Computed values

When yttrium(III) telluride (Y2Te3) [Fddd, #70] is calculated with DFT-r2SCAN, the shear modulus is 22 GPa and the Young's modulus is 54 GPa. When monoclinic zirconia [P21/c, #14] is calculated with r2SCAN+rVV10, the shear modulus is 93 GPa and the Young's modulus is 237 GPa. Measurements on it find a shear modulus of 97 GPa (monoclinic, polycrystal, extrapolated to zero porosity) and a Young's modulus of 244 GPa (monoclinic, polycrystal, extrapolated to zero porosity). When Sr3B2S6 [C2/c, #15] is calculated with DFT-r2SCAN, the shear modulus is 22 GPa and the Young's modulus is 56 GPa. We ran r2SCAN+rVV10 on Hg4TeSe3 [R3m] and found that its shear modulus is 12 GPa and its Young's modulus is 34 GPa. When alpha-Na2PtO3 [C2/c] is calculated with DFT-r2SCAN, the shear modulus is 61 GPa and the Young's modulus is 154 GPa. When chalcopyrite MgSnAs2 is calculated with DFT-r2SCAN, the shear modulus is 25 GPa and the Young's modulus is 65 GPa. We ran DFT-r2SCAN on Lu3ScO6 [R-3, #148] and found that its shear modulus is 75 GPa and its Young's modulus is 196 GPa. We ran r2SCAN+rVV10 on potassium trisulfide (K2S3) [Cmc21, #36] and found that its shear modulus is 12 GPa and its Young's modulus is 31 GPa.